Simulation summary

Compound & Symmetry & Case & Theory & Ionization energy [eV] \\
\hline
TlCdBr$_3$ & Pnma & (001) slab, top layer Br, then Tl, from the bulk band edges & r2SCAN+rVV10 & 6.33 \\
Li$_2$NbF$_6$ & P-31m & (10-10) slab, top layer LiF$_2$, then NbF$_2$, from the bulk band edges & HSE06 & 5.00 \\
Zn$_3$GeF$_8$ & Cm & (010) slab, top layer Zn$_3$GeF$_8$, then Zn$_3$GeF$_8$, from the bulk band edges & HSE06 & 7.88 \\
SrSiS$_3$ & C2/m & (11-1) slab, top layer S, then S and SiS, from the bulk band edges & HSE06 & 6.68 \\
Ca$_2$ZnN$_2$ & I4/mmm & (110) slab, top layer Ca$_2$ZnN$_2$, then Ca$_2$ZnN$_2$, from the bulk band edges & HSE06 & 3.97 \\
half-Heusler titanium nickel stannide & - & (100) slab, top layer Ni, then TiSn, from the bulk band edges & r2SCAN & 4.42 \\
MgHg$_2$Te$_3$ & Cmc2$_1$ & (010) slab, top layer MgHg$_2$Te$_3$, then MgHg$_2$Te$_3$, from the bulk band edges & HSE06 & 5.63 \\
olivine-type Mg$_2$GeS$_4$ & - & (121) slab, top layer S, then 2 S, from the bulk band edges & HSE06 & 7.31 \\
ordered W$_{0.25}$Mo$_{0.75}$S$_2$ & P-6m2 & (0001) slab, top layer S, then Mo, S, S and W, from the bulk band edges & r2SCAN+rVV10 & 5.42 \\
Zn2GaO2N & Cmc21 & (010) surface, ending in Zn2GaO2N over Zn2GaO2N, from the bulk band edges & HSE06 & 6.76 \\
pseudobrookite-type Ga$_2$TiO$_5$ & - & (100) slab, top layer Ga$_2$TiO$_5$, then Ga$_2$TiO$_5$, from the bulk band edges & r2SCAN & 6.99 \\
MnF4 & I41/a & (110) surface, ending in half a plane of F over half a plane of F, F and F, from the bulk band edges & r2SCAN+U & 11.35 \\
SrSn$_2$Se$_3$ & Immm & (001) slab, top layer half a layer of SrSe, then SnSe, from the bulk band edges & r2SCAN+rVV10 & 2.93 \\
GaRhF$_6$ & R-3 & (10-11) slab, top layer half a layer of Ga, then F, from the bulk band edges & HSE06 & 8.37 \\
post-perovskite magnesium metagermanate & - & (001) slab, top layer MgO, then O, from the bulk band edges & r2SCAN & 6.79 \\
ordered Ga$_{0.2}$Al$_{0.8}$Sb & Imm2 & (010) slab, top layer GaSb, then AlSb, from the bulk band edges & HSE06 & 5.10 \\